When LiAg2Sb (lithium silver antimonide) [Pmmn, orthorhombic] is calculated with r²SCAN, the rms group velocity of electrons at the Fermi energy is 6.50 10⁵ m/s, the a-axis plasma energy ħω_p is 1.82 eV, the unscreened plasma frequency along b is 1.68 eV and the ωp,c is 1.97 eV.
When Cu4Si (copper silicide) [I4/m, tetragonal] is calculated with r²SCAN, the rms group velocity of electrons at the Fermi energy is 9.64 10⁵ m/s, the a-axis plasma energy ħω_p is 7.47 eV, the unscreened plasma frequency along b is 7.47 eV and the ωp,c is 7.23 eV.
We ran r²SCAN on Sc3ZrN4 (scandium zirconium nitride) [Pm-3m, cubic] and found that its rms group velocity of electrons at the Fermi energy is 8.98 10⁵ m/s, its a-axis plasma energy ħω_p is 4.94 eV, its unscreened plasma frequency along b is 4.94 eV and its ωp,c is 4.94 eV.
We ran r²SCAN on LuHfC2 (lutetium hafnium carbide) [R-3m, rhombohedral] and found that its rms group velocity of electrons at the Fermi energy is 7.02 10⁵ m/s, its a-axis plasma energy ħω_p is 6.36 eV, its unscreened plasma frequency along b is 6.36 eV and its ωp,c is 6.21 eV.